First-principles data

When EuS (Fm-3m) is measured, the zone-centre LO phonon is 33 meV (approximate value).
Task: estimate the r²SCAN+rVV10 result for rock-salt EuS (remark: the same as its TO mode, since it is a metal in this method).
Answer: zone-center LO phonon frequency 206 1/cm

Task: estimate the PBE+U result for SrFe2As2 (space group I4/mmm) (remark: the highest of several in any direction).
Answer: zone-center LO phonon frequency 244 1/cm

Experimentally, AgF (Fm-3m) has a zone-centre LO phonon of 9.6 THz (NaCl structure).
Q: What does vdW-DF3-opt2 give for rock-salt AgF (remark: the same as its TO mode, since it is a metal in this method)?
A: The zone-center LO phonon frequency is 186 1/cm.

Q: What does r²SCAN+D4 give for ilmenite-type NiTiO3 (remark: the highest of several in any direction; with HSE06's ε∞)?
A: The zone-center LO phonon frequency is 804 1/cm.

Q: What does DFT-r2SCAN give for Cs2SO4 (space group Pnma) (remark: the highest of several in any direction)?
A: The zone-center LO phonon frequency is 1138 1/cm.

Q: What does r²SCAN+rVV10 give for zircon-type HoPO4 (remark: the highest of several in any direction)?
A: The zone-center LO phonon frequency is 1194 1/cm.

Q: What does optB86b-vdW give for rock-salt TiN (space group Fm-3m) (remark: the same as its TO mode, since it is a metal in this method)?
A: The zone-center LO phonon frequency is 528 1/cm.

Task: estimate the r²SCAN+U result for TbMnO3 (space group Pnma) (remark: the highest of several in any direction; with HSE06's ε∞).
Answer: zone-center LO phonon frequency 703 1/cm

Q: What does BLYP give for CdCl2 (space group R-3m) (remark: it relaxed far from the starting structure; the highest of several in any direction)?
A: The zone-center LO phonon frequency is 211 1/cm.

Task: estimate the PBE0 result for 2H-WSe2 (remark: the highest of several in any direction).
Answer: zone-center LO phonon frequency 321 1/cm

Task: estimate the revPBE+D3 result for β-K2CrO4 (remark: the highest of several in any direction).
Answer: zone-center LO phonon frequency 955 1/cm